First-principles data

[1-100] symmetric tilt grain boundary with (11-26) boundary plane in hcp Zr
functional: r2SCAN meta-GGA
remark: r2SCAN puts another bulk phase lower; a lower structure may exist; may depend on the cell's size
smallest Zr-Zr interatomic spacing: 2.87 Å